Computed values

At the PET-OMat-S (machine-learned potential) level, Al₂CuRh in Fm3̄m, cubic shows a lowest optical phonon at the zone centre (negative if imaginary) of 129.2 cm⁻¹. At the PBEsol level, C15 Ni₂La in Fd3̄m, cubic shows a density of states within about 0.2 eV of the Fermi level of 0.587 states/eV per atom, a Drude plasma energy (mean over directions) of 3.678 eV and a resistivity times mean free path, ρλ (mean over directions) of 15.35 10⁻¹⁶ Ω m².